{"formula": "potassium magnesium phosphate (KMgPO₄)", "sg": "P6₃", "xc": "GGA-PBEsol", "least principal strain coefficient in a field along the polar axis [pC/N]": -1.9, "largest coupling of a shear thickness vibration [%]": 3.5, "largest transverse coefficient e31,f of a clamped film [C/m²]": 0.22, "largest harvesting figure e31,f²/ε [GPa]": 0.8}
{"formula": "LiCuAl7O14H5", "sg": "R3m", "xc": "r²SCAN", "least principal strain coefficient in a field along the polar axis [pC/N]": 3.6, "largest piezoelectric shear coefficient [pC/N]": 19.3, "largest coupling of a shear thickness vibration [%]": 14.1}
{"formula": "Ti₃FeBiBa₃O₁₂", "sg": "R3m", "xc": "PBEsol+U", "least principal strain coefficient in a field along the polar axis [pC/N]": 4.3, "largest coupling of a shear thickness vibration [%]": 32.7, "largest transverse coefficient e31,f of a clamped film [C/m²]": 3.31, "largest harvesting figure e31,f²/ε [GPa]": 21.9}
{"formula": "sodium tin trichloride (NaSnCl₃)", "sg": "R3c", "xc": "r²SCAN", "least principal strain coefficient in a field along the polar axis [pC/N]": 14.0, "largest coupling of a shear thickness vibration [%]": 28.8, "largest transverse coefficient e31,f of a clamped film [C/m²]": 0.32, "largest harvesting figure e31,f²/ε [GPa]": 1.3}